Computed values

According to r2SCAN+rVV10, the Ta(110)/tetragonal PbTiO3(100) interface (remark: this method failed a lab check: work of separation) has a work of interfacial separation of 2.57 J m⁻².
According to r2SCAN+rVV10 with HSE06 band edges, ML InSe in contact with In(001) (remark: this method failed a lab check: a barrier's change between two contacts, against spectra) has an n-type Schottky barrier of 0.125 eV and a p-type Schottky barrier of 2.29 eV.
According to DFT (r2SCAN), Cu5Ag4 [I4/mmm] has a volume of 14.1 Å³/atom.
According to r2SCAN+rVV10, the ScNiSb(100)/Ge(100) interface has a work of interfacial separation of 1.74 J m⁻², a shortest film–substrate distance of 2.25 Å and a dipole potential step across the interface of -0.569 eV.